Task: estimate the HISS result for the In(Hf)–Nb(Hf) center in monoclinic hafnium oxide (P21/c) (total magnetic moment 0 μB for q = 0 and 1 μB for q = -1) (remark: such values missed their lab check).
Answer: relaxation energy (charge 0, from the geometry of charge -1) 1.00 eV, Huang Rhys factor (charge 0, from the geometry of charge -1) 15, effective phonon energy (charge 0, along the 0/-1 configuration coordinate) 60 meV, relaxation energy (charge -1, from the geometry of charge 0) 1.02 eV, Huang Rhys factor (charge -1, from the geometry of charge 0) 16 and effective phonon energy (charge -1, along the 0/-1 configuration coordinate) 58 meV

Q: What does DD-r2SCAN give for the Hf(Al)–H(i) center in sapphire (alumina) (net magnetization 0 μB (q = +2), 1 μB (q = +1), metastable geometry for q = +2) (remark: one charge is never the lowest (negative U); the pair isn't bound at some charges; such values missed their lab check)?
A: The relaxation energy (charge +2, from the geometry of charge +1) is 5.10 eV and the relaxation energy (charge +1, from the geometry of charge +2) is 2.24 eV.

Q: What does r2SCAN meta-GGA give for Ga(Mg) in magnesium oxide (total magnetic moment 0 μB for q = +1 and 1 μB for q = 0) (remark: one charge is never the lowest (negative U); from an extrapolated curve; such values missed their lab check)?
A: The relaxation energy (charge 0, from the geometry of charge +1) is 1.37 eV and the Huang Rhys factor (charge 0, from the geometry of charge +1) is 20.

Q: What does HISS give for Sc(C) in cubic diamond (carbon) (total magnetic moment 1 μB for q = 0 and 0 μB for q = -1) (remark: such values missed their lab check)?
A: The relaxation energy (charge 0, from the geometry of charge -1) is 0.45 eV, the Huang Rhys factor (charge 0, from the geometry of charge -1) is 14, the effective phonon energy (charge 0, along the 0/-1 configuration coordinate) is 31 meV, the relaxation energy (charge -1, from the geometry of charge 0) is 0.34 eV, the Huang Rhys factor (charge -1, from the geometry of charge 0) is 13 and the effective phonon energy (charge -1, along the 0/-1 configuration coordinate) is 27 meV.

Task: estimate the HISS result for Pd(Ti) in rutile (titanium dioxide) (total magnetic moment 1 μB for q = +1 and 0 μB for q = 0) (remark: the same atoms are lower as another defect; depends on the cell's size; from an extrapolated curve; such values missed their lab check).
Answer: relaxation energy (charge +1, from the geometry of charge 0) 1.28 eV and Huang Rhys factor (charge +1, from the geometry of charge 0) 33

Task: estimate the HISS result for Vac(Hf) in ordered Hf0.5Zr0.5O2 (Pc) (net magnetization 0 μB (q = -2), 1 μB (q = -3), metastable geometry for q = -3) (remark: a lower electronic state was found; one charge is never the lowest (negative U); from an extrapolated curve; such values missed their lab check).
Answer: relaxation energy (charge -3, from the geometry of charge -2) 5.02 eV

Task: estimate the r2SCAN meta-GGA result for a vacancy of Ge in alpha-quartz GeO2 (P3121) (net spin 0 μB at charge -2 and 1 μB at charge -3, in a metastable form at charge -2) (remark: a lower electronic state was found; one charge is never the lowest (negative U); an unsure charge correction; such values missed their lab check).
Answer: relaxation energy (charge -2, from the geometry of charge -3) 3.22 eV

Q: What does DD-r2SCAN give for the In(Ga)–Zn(Ga) center in gallium nitride (total magnetic moment 1 μB for q = 0 and 0 μB for q = -1) (remark: from an extrapolated curve; such values missed their lab check)?
A: The relaxation energy (charge 0, from the geometry of charge -1) is 0.34 eV and the Huang Rhys factor (charge 0, from the geometry of charge -1) is 8.9.

Q: What does HISS give for Sn on Si's site next to Te on Si's site in diamond cubic Si (Fd-3m) (net spin 1 μB at charge +1 and 0 μB at charge 0) (remark: depends on the cell's size; such values missed their lab check)?
A: The relaxation energy (charge +1, from the geometry of charge 0) is 0.01 eV, the Huang Rhys factor (charge +1, from the geometry of charge 0) is 0.39, the effective phonon energy (charge +1, along the +1/0 configuration coordinate) is 33 meV, the relaxation energy (charge 0, from the geometry of charge +1) is 0.01 eV, the Huang Rhys factor (charge 0, from the geometry of charge +1) is 0.37 and the effective phonon energy (charge 0, along the +1/0 configuration coordinate) is 32 meV.

Task: estimate the HISS result for Pd(Zr) in monoclinic zirconia (P21/c) (net magnetization 1 μB (q = -1), 0 μB (q = -2), metastable geometry for q = -2) (remark: a lower electronic state was found; such values missed their lab check).
Answer: relaxation energy (charge -1, from the geometry of charge -2) 1.13 eV, Huang Rhys factor (charge -1, from the geometry of charge -2) 23, effective phonon energy (charge -1, along the -1/-2 configuration coordinate) 42 meV, relaxation energy (charge -2, from the geometry of charge -1) 1.17 eV, Huang Rhys factor (charge -2, from the geometry of charge -1) 26 and effective phonon energy (charge -2, along the -1/-2 configuration coordinate) 39 meV

Task: estimate the HISS result for vanadium (V, which isn't a vacancy) on Y's site in cubic Y2O3 (Ia-3) (on the Y site with 6 O neighbours at a mean 2.28 Å, net spin 1 μB at charge +3 and 0 μB at charge +2) (remark: such values missed their lab check).
Answer: relaxation energy (charge +3, from the geometry of charge +2) 1.41 eV, Huang Rhys factor (charge +3, from the geometry of charge +2) 40, effective phonon energy (charge +3, along the +3/+2 configuration coordinate) 31 meV, relaxation energy (charge +2, from the geometry of charge +3) 1.47 eV, Huang Rhys factor (charge +2, from the geometry of charge +3) 41 and effective phonon energy (charge +2, along the +3/+2 configuration coordinate) 31 meV

Task: estimate the DD-r2SCAN result for B on Si's site next to P on Si's site in alpha-quartz SiO2 (P3221) (net spin 0 μB at charge 0 and 1 μB at charge -1, in a metastable form at charge 0) (remark: one charge is never the lowest (negative U); from an extrapolated curve; such values missed their lab check).
Answer: relaxation energy (charge -1, from the geometry of charge 0) 4.51 eV and Huang Rhys factor (charge -1, from the geometry of charge 0) 96

Task: estimate the HSE06 hybrid DFT result for interstitial Ru in zinc-blende GaAs (F-43m) (net spin 1 μB at charge +1 and 2 μB at charge 0) (remark: such values missed their lab check).
Answer: relaxation energy (charge +1, from the geometry of charge 0) 0.18 eV, Huang Rhys factor (charge +1, from the geometry of charge 0) 14, effective phonon energy (charge +1, along the +1/0 configuration coordinate) 12 meV, relaxation energy (charge 0, from the geometry of charge +1) 0.17 eV, Huang Rhys factor (charge 0, from the geometry of charge +1) 13 and effective phonon energy (charge 0, along the +1/0 configuration coordinate) 12 meV

Q: What does r2SCAN meta-GGA give for Al(B) in h-boron nitride (P63/mmc) (total magnetic moment 0 μB for q = 0 and 1 μB for q = -1) (remark: one charge is never the lowest (negative U); from an extrapolated curve; such values missed their lab check)?
A: The relaxation energy (charge -1, from the geometry of charge 0) is 1.45 eV.

Task: estimate the HSE06 hybrid DFT result for C(O) in bixbyite indium oxide (Ia-3) (total magnetic moment 1 μB for q = +3 and 0 μB for q = +2) (remark: it has rearranged away from the named sites; a lower state was found; one charge is never the lowest (negative U); such values missed their lab check).
Answer: relaxation energy (charge +3, from the geometry of charge +2) 0.94 eV, Huang Rhys factor (charge +3, from the geometry of charge +2) 54, effective phonon energy (charge +3, along the +3/+2 configuration coordinate) 14 meV and effective phonon energy (charge +2, along the +3/+2 configuration coordinate) 17 meV

Task: estimate the DD-r2SCAN result for Sb(Ga) in β-gallium oxide (Ga site, CN = 6 (O), d_avg = 2.00 Å, M = 0 μB (q = +2), 1 μB (q = +1)) (remark: one charge is never the lowest (negative U); such values missed their lab check).
Answer: relaxation energy (charge +2, from the geometry of charge +1) 1.62 eV, Huang Rhys factor (charge +2, from the geometry of charge +1) 28, effective phonon energy (charge +2, along the +2/+1 configuration coordinate) 55 meV and effective phonon energy (charge +1, along the +2/+1 configuration coordinate) 43 meV